Calculated properties

formula & space group & case & method & calculated electronic band gap [eV] \\
\hline
tetragonal Be$_{3}$B$_{2}$O$_{6}$ & P4$_{2}$/mnm & - & DFT-PBEsol & 7.4 \\
RbAlO2 & Pna21 & (010) surface, 11.9 Å film & HSE06@PBE & 4.4 \\